DFT results

Q: What does r2SCAN meta-GGA give for tetragonal Rh3FeSc4 (I4/mmm)?
A: The average volume per atom is 16.6 Å3/atom.

Q: What does r2SCAN+rVV10 give for Ni3Sn4(100) on ZnGeN2(120)?
A: The interface dipole is -0.39 eV.

Q: What does r2SCAN+rVV10 give for HgPdSe2 (C2/m)?
A: The V_zz(Hg) is -61.5 ×10²¹ V/m², the EFG asymmetry parameter η at the Hg site is 0.13, the magnitude of e²qQ/h at the Hg site is 575 MHz and the highest-frequency Hg NQR line is 288 MHz.

Q: What does r2SCAN meta-GGA give for the 193Ir Mössbauer parameters of orthorhombic Zn2Ir2V (Cmmm)?
A: The Ir quadrupole splitting is 2.45 mm/s, the V_zz(Ir) is 15.6 ×10²¹ V/m² and the EFG asymmetry parameter η at the Ir site is 0.36.

Task: estimate the r2SCAN meta-GGA result for triclinic Pu2RbO6 (P-1).
Answer: calculated minimum direct energy gap 0.81 eV

Task: estimate the r2SCAN meta-GGA result for tetragonal Ca5Ge2Bi (I4/mcm).
Answer: calculated minimum direct energy gap 0.32 eV and calculated band gap with SOC 0.28 eV

Q: What does r2SCAN shifted to the HSE06 gap give for orthorhombic TaSr5N4F2 (Amm2)?
A: The refractive index n along [100] at λ = 589 nm is 1.57, the RI at 589 nm (along b) is 2.14 and the RI at 589 nm (along c) is 2.24.

Q: What does r2SCAN with spin–orbit coupling give for monoclinic Ga3Co7 (C2/m)?
A: The magnetocrystalline anisotropy energy per unit volume is 0.016 MJ/m³ and the MCA energy is 0.0017 meV per magnetic atom.

Task: estimate the HSE06 with spin–orbit coupling result for free carriers (electrons) in orthorhombic SnLa2O2S3 (Pnma).
Answer: peak τ-scaled power factor σS²/τ at room temperature 3.0 ×10¹⁰ W/(m K² s), peak τ-scaled power factor σS²/τ at 600 K 12 ×10¹⁰ W/(m K² s) and peak τ-scaled power factor σS²/τ at 900 K 20 ×10¹⁰ W/(m K² s)

Task: estimate the DD-RSH-CAM result for a vacancy on the sulfur sublattice (VS) in monoclinic AlTlGeS3 (P21/m) (site 2e at 0.64 0.25 0.4) (remark: further charges may be stable).
Answer: charge-state transition level (2+/+) referenced to the VBM 0.44 eV, charge-state transition level (2+/+) under the CBM 0.77 eV, charge-state transition level (+/0) referenced to the VBM 0.56 eV and charge-state transition level (+/0) under the CBM 0.65 eV

Task: estimate the r2SCAN with HSE06 band edges result for a tin dopant on a bismuth site (SnBi) in rhombohedral Bi3LuO6 (R-3) (in the growth that favours it most).
Answer: ΔH_f (E_F = E_VBM + E_g/2) 0.07 eV

Task: estimate the r2SCAN with spin–orbit coupling result for FeCo7 (P4/mmm).
Answer: magnetocrystalline anisotropy energy per unit volume -0.048 MJ/m³ and MCA energy -0.0033 meV per magnetic atom

Task: estimate the r2SCAN+rVV10 result for triclinic HfHgCsTe3 (P-1).
Answer: magnitude of e²qQ/h at the Hg site 212 MHz, highest-frequency Hg NQR line 109 MHz and EFG asymmetry parameter η at the Hf site 0.07

Q: What does r2SCAN with HSE06 band edges give for antisite oxygen on the nitrogen sublattice (ON) in monoclinic Hf3O3N2 (Cm) (site 2a at 0.82 0 0.06)?
A: The number of unpaired spins in charge state -1 is 0.00.

Q: What does r2SCAN with spin–orbit coupling give for Ti2CrGe2 (P4/mbm)?
A: The magnetocrystalline anisotropy energy per unit volume is 0.21 MJ/m³ and the MCA energy is 0.10 meV per magnetic atom.

Q: What does r2SCAN meta-GGA give for tetragonal SnTi2Hf (P4/mmm)?
A: The AFM ordering temperature (T_N) is 227 K, the mean-field estimate of the ordering temperature is 298 K and the smallest spin wave velocity is 24 km/s.

Task: estimate the r2SCAN meta-GGA result for tetragonal ZnPdIrTi (I-4m2).
Answer: magnitude of e²qQ/h at the Ir site 123 MHz and highest-frequency Ir NQR line 61.7 MHz

Q: What does HSE06 with spin–orbit coupling give for hole transport in tetragonal SnCdCuAgSe4 (I-4)?
A: The thermopower at 600 K for a doping level of 1e+18 cm⁻³ is 585 uV/K, the thermopower at 600 K for a doping level of 1e+19 cm⁻³ is 410 uV/K, the thermopower at 600 K for a doping level of 1e+20 cm⁻³ is 230 uV/K and the thermopower at 600 K for a doping level of 1e+21 cm⁻³ is 101 uV/K.

Q: What does DD-RSH-CAM give for N on Se's site in TlCuThSe3 (Cmcm) (site 8f at 0 0.37 0.57) (remark: further charges may be stable)?
A: The charge-state transition level (0/-) referenced to the VBM is 0.93 eV and the charge-state transition level (0/-) under the CBM is 1.41 eV.

Q: What does r2SCAN meta-GGA give for the 193Ir Mössbauer parameters of orthorhombic Al4PtIrY2 (Amm2)?
A: The Ir quadrupole splitting is -0.72 mm/s, the V_zz(Ir) is -4.49 ×10²¹ V/m² and the EFG asymmetry parameter η at the Ir site is 0.52.

Task: estimate the r2SCAN meta-GGA result for non-crystalline Ti45Ni32Ta23 (at.%) (remark: a learned potential made the glass).
Answer: Young's modulus 102.451 GPa

Q: What does r2SCAN with spin–orbit coupling give for rhombohedral FeZnBi2O6 (R3)?
A: The orbital magnetic moment of iron with spins along [0.17 1 0] is 0.017 μB and the orbital magnetic moment of iron with spins along [1 0.36 0.07] is 0.016 μB.

Q: What does r2SCAN+rVV10 give for CdP2(010) on Bi12SiO20(100)?
A: The separation work is 0.74 J/m².

Task: estimate the r2SCAN with spin–orbit coupling result for Fe2Ni5Rh (Pbam).
Answer: orbital moment μ_L of Fe for spins parallel to the a axis 0.053 μB, orbital moment μ_L of Rh for spins parallel to the a axis 0.040 μB, m_orb(Fe) for M ∥ b 0.053 μB and m_orb(Rh) for M ∥ b 0.040 μB

Task: estimate the r2SCAN meta-GGA result for HgCo(SCN)4 (I-4).
Answer: V_zz(C) -3.47 ×10²¹ V/m²

Task: estimate the r2SCAN meta-GGA result for orthorhombic Al5AuPtLa (Imm2).
Answer: V_zz(Au) -2.81 ×10²¹ V/m², EFG asymmetry parameter η at the Au site 0.18, magnitude of e²qQ/h at the Au site 37.2 MHz and highest-frequency Au NQR line 18.7 MHz

Q: What does r2SCAN+rVV10 give for rhombohedral NpLi3Cl8 (R-3m)?
A: The ⟨q_Bader⟩(Li) is 0.91 e, the ⟨q_Bader⟩(Np) is 2.37 e and the ⟨q_Bader⟩(Cl) is -0.64 e.

Q: What does HSE06 hybrid DFT give for a nitrogen dopant on a germanium site (NGe) in cubic antiperovskite Ca3GeO (Pm-3m)?
A: The charge-state transition level (+/0) referenced to the VBM is 0.37 eV and the charge-state transition level (+/0) under the CBM is 0.12 eV.

Q: What does r2SCAN meta-GGA give for the 197Au Mössbauer spectrum of HoAu (Cmcm)?
A: The Au quadrupole splitting is 2.28 mm/s, the V_zz(Au) is 21.5 ×10²¹ V/m² and the EFG asymmetry parameter η at the Au site is 0.06.

Q: What does r2SCAN+rVV10 give for trigonal NpAg2Br6 (P-31m)?
A: The V_zz(Ag) is -0.075 ×10²¹ V/m², the EFG asymmetry parameter η at the Ag site is 0.00, the V_zz(Br) is 3.89 ×10²¹ V/m², the EFG asymmetry parameter η at the Br site is 0.08, the magnitude of e²qQ/h at the Br site is 29.1 MHz and the highest-frequency Br NQR line is 14.5 MHz.

Q: What does r2SCAN shifted to the HSE06 gap give for triclinic TiMnCsS3 (P-1)?
A: The direct optical absorption onset E_onset at 10 μm⁻¹ is 2.24 eV.

Q: What does r2SCAN+rVV10 give for Ge6Te38Se56 glass (at.%)?
A: The energy of formation is 0.035 eV atom⁻¹.